Simulation summary

At the r2SCAN+rVV10//rev-vdW-DF2 level, the reaction MoH((CH3)3CN)2Cl* → Mo((CH3)3CN)2Cl* + H* on Mo(110) (remark: the same calculation in rev-vdW-DF2 missed its lab check; a ligand is bound by another atom than usual) shows an E_TS − E_IS, with the adsorbed reactant as initial state of 0.54 eV.